crystal, symmetry, functional, remark, B/G ratio, speed of sound (longitudinal) [km s⁻¹], shear wave velocity [km s⁻¹], average sound velocity [km s⁻¹], T_Debye [K], "κL,min [W/mK]"
WMnFeGa, #216, r²SCAN, -, 1.81, 5.09, 2.87, 3.19, 402, 1.1
La6SbAs3Te2, #12, r2SCAN+rVV10, "metallic, and in good metals electrons carry most of the heat", 1.75, 4.30, 2.45, 2.72, 256, 0.51
YNb2Ru2, #139, r²SCAN, "metallic, and in good metals electrons carry most of the heat", 3.81, 5.19, 2.29, 2.58, 283, 0.74
BaPdCu2Ga4, R-3m, r²SCAN, "metallic, and in good metals electrons carry most of the heat", 2.23, 4.05, 2.14, 2.40, 268, 0.65
As2TeSe2, #166, r2SCAN+rVV10, -, 1.57, 3.52, 2.07, 2.29, 234, 0.50
Y2Ru3IrGe4, #115, r²SCAN, "metallic, and in good metals electrons carry most of the heat", 2.04, 5.24, 2.85, 3.18, 364, 0.90
TiCuAuZn, #216, r²SCAN, "metallic, and in good metals electrons carry most of the heat", 4.46, 4.30, 1.79, 2.02, 246, 0.73
Fe3Ir2Pt, #123, r²SCAN, "metallic, and in good metals electrons carry most of the heat", 2.13, 5.02, 2.70, 3.01, 376, 1.0
K2In2B2P4O16(OH)2, #2, r²SCAN, -, 2.18, 5.30, 2.83, 3.16, 410, 1.2
Bi2MgO5, #14, r²SCAN, -, 2.12, 3.98, 2.14, 2.39, 291, 0.77
NiCo3Te8, R-3m, r2SCAN+rVV10, "metallic, and in good metals electrons carry most of the heat", 3.13, 2.95, 1.40, 1.57, 163, 0.39
SrMg2IrZn, #123, r²SCAN, "metallic, and in good metals electrons carry most of the heat", 3.44, 3.93, 1.80, 2.03, 208, 0.50
Y2Pd4InSi3, #115, r²SCAN, "metallic, and in good metals electrons carry most of the heat", 3.17, 5.02, 2.37, 2.66, 302, 0.79
half-Heusler HoPtSb, -, r²SCAN, -, 2.03, 4.03, 2.20, 2.45, 255, 0.57
Mn2Pd8Te, #12, r²SCAN, "metallic, and in good metals electrons carry most of the heat", 3.59, 4.40, 1.98, 2.23, 267, 0.75
ZrFe4Sn, #216, r²SCAN, "metallic, and in good metals electrons carry most of the heat", 2.14, 4.93, 2.64, 2.95, 356, 0.93